First-principles data

Within PBEsol, Sr2MgWO6 in P4/mbm is found to have a highest zone-centre vibration of the computed cell of 878.7 cm⁻¹ and an energy relative to the I4/m order of 182.5 meV/atom. Within r2SCAN, Ti3MoCN in Imm2 (+3% uniaxial strain along [010], other dimensions held) is found to have a density of states within about 0.2 eV of the Fermi level of 0.431 states/eV per atom, an energy relative to the unstrained cell of 12.39 meV/atom and a uniaxial stress, positive in tension of 9.927 GPa. Within PET-OMat-S (machine-learned potential), InN (indium nitride) is found to have a formation energy of 0.03 eV/atom. Experimentally, it has a formation enthalpy of -4.8 kcal/mol, or -0.104 eV/atom (298 K). GaAl3As4 in P-3m1 ((11-20) biaxial strain, ε_∥ = -3.6%, ε_⊥ = 0) was studied in LDA, where its density of states within about 0.2 eV of the Fermi level equals 0.250 states/eV per atom.